First-principles data

Compound  Space group  Case  Theory  Remark  Result
gaseous FeF2(CO)2  -  name: dicarbonyldifluoroiron  ωB97M-V//ωB97X-D3(BJ)  not checked against measurements; a ground state's spin is unsure; spin-contaminated  adiabatic electron affinity 1.65 eV; VDE of the anion 2.57 eV
HF adsorbed on hydroxylated hexagonal La2O3(0001), with 10.0 OH per nm²  -  coverage 0.83 per nm², reacted: split into F (on La) and H (on O), 1 F-H bond opened  ωB97M-V//r²SCAN+rVV10  not checked against measurements; one of several forms of this termination; the surface is metastable, as it has a lower form; other products may be lower  reactive adsorption energy relative to the gas-phase molecule (negative = exothermic) -1.64 eV
free pair of neutral rhodium and gold atoms  -  lowest potential curve found, separated-atom asymptote set to zero  scalar-relativistic PBE0  not checked against measurements  interaction energy ΔE_int at 0.4 Å 7979.3 eV; interaction energy ΔE_int at 0.45 Å 5543.3 eV; interaction energy ΔE_int at 0.5 Å 3956.3 eV; interaction energy ΔE_int at 0.6 Å 2168.7 eV; interaction energy ΔE_int at 0.7 Å 1248.8 eV; interaction energy ΔE_int at 0.8 Å 729.4 eV
Al-Zr compound Al3Zr  I4/mmm  Al_Zr, Al3Zr-type structure  r2SCAN  -  relaxation volume in a 200-site supercell -1.5 Å³; separation between the defect atom and its nearest Al neighbour 2.79 angstrom; Δr(Al), displacement of the defect atom from the site centre 0.24 angstrom; Bader charge on the Al point-defect atom 0.06 e
4H-SiC  P63mc  Nb on C's site, on the 2a site with 4 Si neighbours at a mean 1.89 Å  HSE06  -  nearest-neighbour Nb–C distance, charge state +3 2.23 angstrom; distance of the Nb atom from the lattice site, charge +3 1.03 angstrom; nearest-neighbour Nb–C distance, charge state +2 2.28 angstrom; distance of the Nb atom from the lattice site, charge +2 0.96 angstrom; nearest-neighbour Nb–C distance, charge state +1 2.28 angstrom; distance of the Nb atom from the lattice site, charge +1 0.97 angstrom
gaseous SiMe2(SMe)⁻  -  singlet, anion of: (methanethiolato)dimethylsilicon  ωB97X-D3(BJ)  -  net atomic charge of silicon in the Hirshfeld scheme -0.15 e; Hirshfeld charge on each CH3 ligand -0.25 e; Hirshfeld charge on the methanethiolato ligand -0.34 e
gas-phase protolysis Rh(C2H4)2Cp + HCOOH → Rh(C2H4)2(HCOO) + CpH  -  -  ωB97X-D3(BJ)  -  Rh–C bond distance (reacting bond, first reactant) 2.20 angstrom; Rh-C Mayer BO (reacting bond, reactant 1) 1.83; Hirshfeld partial charge on the Rh atom of the first reactant 0.37 e; length of the reacting H–O bond in the second reactant 0.97 angstrom; Mayer bond order in reactant 2 of the H–O bond involved in the reaction 0.95
bare Cu(111) surface  -  Cl atom (bonded to Si, and to Cu of the surface) of intact adsorbed SiMe3Cl, at a coverage of 1.14/nm²  r²SCAN on r²SCAN+rVV10 geometries  -  Bader charge on Cl in the ground state -0.77 e
a-HfO2 slab with 6.7 surface OH per nm²  -  reaction O-H* + Hf(NMe2)4 → O-Hf(NMe2)3* + HNMe2 (Hf(NMe2)4 = tetrakis(dimethylamido)hafnium) at a full inhibitor layer of trimethoxy(propyl)silane (bound by Si(nPr)(OMe)3 + H* → SiC5H13O2* + CH4O; 2.5 per nm²), less one molecule per cell,, slab cell with a surface area of 1.19 nm²  r²SCAN+rVV10  not checked against measurements; one patch of a glass that a learned potential made; the top may be a constrained point on the way into the layer  apparent barrier (transition state vs. separated reactants) -0.24 eV; ΔE_TS, inhibited minus uninhibited surface, each at its best site 1.81 eV
vacant O site near the boundary between non-crystalline HfO2 and non-crystalline InGaZnO4  -  layer: amorphous HfO2, distance from interface 2: 1.8 Å, bonded atoms: 3 Hf, Fermi level: VBM of a-InGaZnO4, reference: O2 molecules  HISS  one site in one model; the carrier is trapped on other atoms nearby; not converged with the cell's size; not checked against measurements  E_f (q = 0) 5.13 eV
gaseous GaMe2F  -  name: fluorodimethylgallium  ωB97M-V//ωB97X-D3(BJ)  -  C 2p character of the vertically ionized orbital 72 %; F 2p character of the vertically ionized orbital 9 %; Ga 4p character of the vertically ionized orbital 7 %; H 1s character of the vertically ionized orbital 5 %; RMS radius of the vertically ionized orbital 2.0 angstrom
tetragonal SnO2 (P42/mnm) doped with 8.6×10²⁰ cm⁻³ Ti (3.12% of the Sn sites)  -  non-SOC calculation, ordered array of neutral impurities, host at its undoped r2SCAN lattice constants  LAK on r²SCAN geometries  not checked against measurements  ΔE_V on doping (host-core aligned) 0.028 eV; unfolded spectral weight of the valence band maximum 99 %; VBM weight on Ti 0.0 %; CBM shift upon doping, with host-core alignment 0.099 eV; unfolded weight at the conduction band edge E_c 96 %; fraction of the conduction band edge state on titanium 0.6 %
reaction NiCl2(C2H4)(g) + e⁻ → NiCl2⁺(g) + C2H4(g) + 2e⁻  -  -  r²SCAN-D4//ωB97X-D3(BJ)  not checked against measurements; a ground state's spin is unsure  thermochemical threshold at 0 K 12.00 eV
a shorted capacitor of tetragonal (P4mm) BaTiO3 (001) between Ru-ended RuAl(001) electrodes  -  17 cation planes thick, ending in TiO2, CsCl-type RuAl strained to fit the film, abrupt single-domain model  PBEsol on r²SCAN+rVV10 geometries  the same calculation in r2SCAN+rVV10 missed its lab check; the electrode is strained by up to 5.9%; carriers spilled into the film in r2SCAN+rVV10, so barriers and fields reflect a pinned band edge, not the interface; includes any change in the interface's bonding  ferroelectric modulation of the electron barrier height (polarisation away from minus towards the electrode) 0.61 eV
amorphous In-Ga-Zn-O (In:Ga:Zn = 5:1:6)  -  O atom (bonded to 1 In and 3 Zn at 1.96 to 2.22 Å), no defects, quench #3  r²SCAN with semicore states  such values missed their lab check; a learned potential made the glass  ¹⁷O quadrupolar coupling constant C_Q -1.28 MHz
polar orthorhombic (Pca2_1) HfO2, Gd on 6.25% of cation sites, Sc on 6.25% of cation sites, compensating O vacancies on 3.12% of O sites  -  zero stress, single Hf28Gd2Sc2O62 SQS cell, homogeneous polarization switching with polar and spacer layers interchanged  PBEsol  the same calculation in r2SCAN+rVV10 missed its lab check; real films switch at far lower fields  intrinsic coercive field from the maximum slope of the switching path, forward 9.6 MV/cm; homogeneous-switching coercive field from the path's steepest slope, backward 7.7 MV/cm